Compound; Space group; System; Functional; Remark; Result
ScZn2; P63/mmc, No. 194; -; rev-vdW-DF2; -; "ω_max (no LO–TO splitting) 252 cm^-1; zero-point energy 0.026 eV per atom; lattice vibrational entropy at T = 298 K per mol of formula units 109.0 J/(mol K)"
clean Mo(110); -; "reaction OctPO3H2 → C8H18O3P* + H* (by O-H scission; OctPO3H2 = octylphosphonic acid), 10 Pa gas pressure, 1.54 nm² cell"; transition-state theory on r²SCAN+rVV10; "this method missed its lab check on sticking probabilities; crowded by its periodic images"; "lg(r_net / s⁻¹) per site, competing pathways excluded, T = 150 °C 4.3; lg(r_net / s⁻¹) per site, competing pathways excluded, T = 250 °C 4.2; lg(r_net / s⁻¹) per site, competing pathways excluded, T = 350 °C 4.2; lg(r_net / s⁻¹) per site, competing pathways excluded, T = 450 °C 4.1"
gas-phase reaction ZnCl(NEt2) → ZnCl(NHEt) + C2H4; -; -; ωB97M(2)//PBE0-D3(BJ); not checked against measurements; enthalpy of activation, ΔH‡, at T = 298 K for one step 277.6 kJ/mol
silicon-I; -; gold–carbon complex (Au_Si–C_i), charge -2, spin 1/2, about Cs symmetry, nucleus: C with 3 Si at 1.81 to 1.86 Å, part of the defect and with the most spin; r²SCAN on HSE06 geometries; another electronic state than HSE06's; integrated spin magnetization in the atom's Voronoi volume 0.157 electrons
a-InGaZnO (In:Ga:Zn = 4:2:3); -; "O atom (bonded to 2 Ga and 2 Zn; 3.75 Å from the defect) at interstitial H (charge -1; as a hydroxyl; nearest metals In at 2.6 Å, In at 2.7 Å, In at 2.8 Å, In at 2.8 Å and Zn at 3.1 Å)"; LAK on r²SCAN geometries; "such values missed their lab check; a learned potential made the glass; it may ionize in a larger cell; metals trap two of the electrons, and in HSE06 such forms are almost never as stable as charge +1; includes a lasting rearrangement of the glass"; ¹⁷O quadrupole coupling C_Q (eQV_zz/h) -2.31 MHz
TaBr2* → TaBr* + Br* on the Al-terminated Al3Ta(110) surface; -; -; rev-vdW-DF2; this method missed its lab check; barrier height from the adsorbed reactant to the transition state 0.65 eV
C–O pair (neutral atoms, isolated); -; energies in the center-of-mass system, collision at zero impact parameter, lowest state found; scalar-relativistic CCSD(T); not checked against measurements; "distance of closest approach at 1 eV 0.827 Å; distance of closest approach at 3 eV 0.811 Å; distance of closest approach at 10 eV 0.764 Å; distance of closest approach at 30 eV 0.681 Å; distance of closest approach at 100 eV 0.543 Å; distance of closest approach at 300 eV 0.3827 Å"
amorphous SiO2 with 4.1 OH per nm²; -; "etch step (*O)2SiF2 + HF(g) → (*O)SiF3 + *OH (HF breaking the Si-O back bond; once the site has reacted with 1 HF), at a site where one Si atom starts bonded to F at 1.57, F at 1.57, O at 1.61, O at 1.61 Å, 1.45 nm² cell"; HSE06-D3(BJ)//r²SCAN+rVV10; "r2SCAN+rVV10 missed its lab check on barriers; one patch of a glass that a learned potential made; one site of one small amorphous model; the surface is metastable, as it has a lower form"; "energy barrier from the adsorbed state 1.55 eV; transition state energy with respect to the separated reactants 0.87 eV; Eb,rev 1.37 eV"
gaseous CuO2; -; name: copper dioxide; binary-encounter-Bethe (BEB) theory on Hartree-Fock orbitals with an ωB97M-V threshold; "not checked against measurements; its ionization threshold is unsure; Hartree-Fock's electronic state may differ from DFT's; a ground state's spin is unsure"; "peak value of the total electron ionisation cross-section Q_ion 5.42 Å²; incident electron energy at maximum ionization cross section 109 eV"
silicon nitride (Si3N4); -; primary N recoil, beta-Si3N4 lattice, 182 atoms, 0 K, site with 3 Si nearest neighbours and on no triad axis, knock-on direction ca. 3° off [-1010], at 55° to an outgoing bond vector, extrapolating to pass 0.5 Å from an N site after 4.1 Å, single run at recoil energy 17.2 eV; PBEsol on r²SCAN geometries; not checked against measurements; stored energy E_stored of the displacement damage after structural relaxation 9.53 eV
Sn–Xe pair (neutral atoms, isolated); -; lowest electronic state found, interaction energy divided by the bare nuclear Coulomb repulsion; scalar-relativistic r²SCAN; not checked against measurements; "screening function φ(0.35 Å) 0.0878; screening function φ(0.4 Å) 0.0703; screening function φ(0.45 Å) 0.0572; screening function φ(0.5 Å) 0.0470; screening function φ(0.6 Å) 0.0317; screening function φ(0.7 Å) 0.0219"
Si36O75H6 model of amorphous SiO2 with a 1:6 OH-to-Si ratio; -; reaction Si-O + NH3 → Si-NH2 + H-O of one molecule with one Si-O bond, single typical site: bond length 1.61 Å, Si under attack with 4 O neighbors, departing O with 2 Si neighbors and a bond angle of 134°; r²SCAN+rVV10; the glass is a bond-switching model; "zero-point energy correction to the pre-reaction complex energy (relative to the free gas and the empty glass) 0.07 eV; ZPE correction to the reaction energy (from the gas-phase molecule and pristine glass) 0.07 eV"
a-InGaZnO (In:Ga:Zn = 2:2:1); -; Zn atom (bonded to 4 O at 1.89 to 2.22 Å), undefected host, quenched structure no. 2; r²SCAN with semicore states; "such values missed their lab check; a learned potential made the glass"; ⁶⁷Zn NQCC (C_Q) 24.8 MHz
wurtzite zinc(II) oxide; -; nitrogen at an interstitial site; DD-RSH-CAM; this charge state isn't settled; "distance between N and its nearest neighbor O in the +3 charge state 1.22 Å; distance between N and its nearest neighbor O in the +1 charge state 1.22 Å; distance between N and its nearest neighbor O in the 0 charge state 1.35 Å"
metallic rhodium (Rh); Fm-3m, No. 225; suspended (100)-oriented film, 1.71 nm in thickness,, 9-atomic-layer film with current flowing along [001] at 300 K; PBEsol + non-self-consistent spin-orbit coupling on rescaled r²SCAN geometries; not checked against measurements; "width-normalized ballistic conductance at ΔEF = -0.2 eV 39.5 G₀/nm; width-normalized ballistic conductance at ΔEF = -0.1 eV 38.1 G₀/nm; width-normalized ballistic conductance at ΔEF = +0.1 eV 40.9 G₀/nm; width-normalized ballistic conductance at ΔEF = +0.2 eV 40.7 G₀/nm"
clean mixed-dimer InP(001)-(2×4) surface; -; "reaction GaCl3(g) → GaCl2* + Cl* (dissociative adsorption; GaCl2 goes to the P atom and Cl to the In atom) at the two atoms of one dimer (bare In and bare P), 2.77 nm² surface cell"; r²SCAN+rVV10; the saddle may be that of another motion; "ΔZPE‡ (transition state minus adsorbed state) -0.01 eV; zero-point vibrational energy (ZPVE) correction to the TS energy, relative to the separated reactants 0.01 eV"